DFT results

Formula; Case; Theory; Remark; Core-level O 1s binding energy (from the vacuum level of the adsorbate-free surface, calibrated to one measured line) [eV]; Core-level O 1s binding-energy shift (relative to the substrate's own line) [eV]
α-cristobalite SiO2(101) surface with 4.9 single silanol groups per nm²; "surface O atom (bonded to H and Si, and to Hf of the adsorbate; donating an H bond to O; 0.1 Å below the adsorbate-free surface's top heavy atom) beside the adsorbed product of the step O-HfCl3* + H2O2 → O-HfCl2(OOH)* + HCl (earlier: HfCl4 binds at O-H and loses Cl as HCl), adsorbed at an areal density of 0.61/nm²"; HSE06 ΔSCF on r2SCAN+rVV10 geometries; "its lab check passed, but had no case like this; the product may have lower forms"; 539.46; 1.51